{"compound": "Ni₈B₂As", "space_group": "C2/m", "method": "r²SCAN", "states at the Fermi level [per eV per atom]": 0.61}
{"compound": "IrSn₄", "space_group": "P3₁21", "method": "r²SCAN", "states at the Fermi level [per eV per atom]": 0.25}
{"compound": "CaAuIn₄", "space_group": "Cmcm", "method": "r²SCAN", "states at the Fermi level [per eV per atom]": 0.26}
{"compound": "TiNb₃Al₂C₂", "space_group": "P3m1", "method": "r²SCAN", "states at the Fermi level [per eV per atom]": 0.38}
{"compound": "Sr₂AgIn₃Al₄", "space_group": "P4̄m2", "method": "r²SCAN", "states at the Fermi level [per eV per atom]": 0.24}
{"compound": "Sc2ZnAl3", "space_group": "Pmm2", "method": "r²SCAN", "states at the Fermi level [per eV per atom]": 0.41}
{"compound": "Mn2Rh9Zn", "space_group": "P4/mmm", "method": "r²SCAN", "states at the Fermi level [per eV per atom]": 1.04}
{"compound": "Yb₈Tl₃", "space_group": "P1̄", "method": "r²SCAN", "states at the Fermi level [per eV per atom]": 0.86}
{"compound": "Sc₅IrPt₄", "space_group": "P4/mmm", "method": "r²SCAN", "states at the Fermi level [per eV per atom]": 0.49}
{"compound": "Gd2InGe2", "space_group": "P4/mbm", "method": "r²SCAN", "states at the Fermi level [per eV per atom]": 0.50}
{"compound": "Sc₄Pt₂AgGa", "space_group": "R3̄m", "method": "r²SCAN", "states at the Fermi level [per eV per atom]": 0.56}
{"compound": "Zr2Ni3CuAl2", "space_group": "P3m1", "method": "r²SCAN", "states at the Fermi level [per eV per atom]": 0.36}